DFT results

At the r2SCAN+D3(BJ) level, beta-barium hexafluorozirconate shows an E_f of -4.18 eV atom⁻¹.

At the r²SCAN level, MoCuZn2 (P4/mmm) shows a density of states within about 0.2 eV of the Fermi energy of 0.311 states/eV per atom, an avg. Fermi velocity v_F of 7.588 10⁵ m/s, an isotropically averaged Drude plasma energy of 6.330 eV, a basal-plane Drude plasma energy ħω_p of 6.671 eV, an unscreened plasma frequency along c of 5.584 eV and a product of resistivity and electron mean free path, averaged over directions of 10.75 10⁻¹⁶ Ω m².

According to PET-OMat-S (machine-learned potential), orthorhombic AlMnSn (Pnma, #62) has a lowest Γ-point phonon frequency excluding acoustic modes (imaginary reported as negative) of 85.75 1/cm.

At the HSEsol level, cubic Co2MnPb (Fm-3m, #225) (remark: doubtful) shows a longitudinal wave velocity of the polycrystalline aggregate of 3.713 km/s, an isotropic aggregate V_S of 2.241 km/s and a θ_D^el of 297.1 K.

According to GGA-PBEsol, trigonal O6Sc2SrTi (P-3m1, #164) has a modulus of rigidity (Hill average) of 40.54 GPa, a modulus of elasticity (Hill average) of 111.6 GPa, a C11 of 190.8 GPa, a C12 of 119.4 GPa and a C13 of 124.1 GPa.

According to GFN1-xTB (tight binding), WZ indium phosphide (-2.4% uniaxial strain along [11-20], other dimensions held) has an energy relative to the unstrained structure of 5.221 meV atom⁻¹ and a σ_uniaxial (tensile > 0) of -2.626 GPa.

According to SevenNet-l3i5 (machine-learned potential), orthorhombic MoNiTi (Fmmm, #69) (remark: doubtful: it relaxed to a cell whose proportions differ from the given one's by over 8%) has a volume of 14.3 Å^3/atom.

At the r2SCAN+D3(BJ) level, Ba3Ca3Bi2SbH3 (R32) (at 2 GPa) shows a calculated minimum direct band gap of 0.977 eV.